monoclinic HfO2(001) hydroxylated to 7.6 bridged OH groups/nm², surface O atom (bonded to 2 Hf, and to Hf of the adsorbate; 0.6 Å below the adsorbate-free surface's top heavy atom; one of 2 alike) beside the adsorbed product of the step O-H* + Hf(NEtMe)4 → O-Hf(NEtMe)3* + HNEtMe, θ = 0.95 nm⁻²; r2SCAN+rVV10 (remark: the product may have lower forms); shortest O–Hf bond length: 2.04 Å; O-Hf bond length (max): 2.16 Å; surface–adsorbate O–Hf bond length: 2.15 Å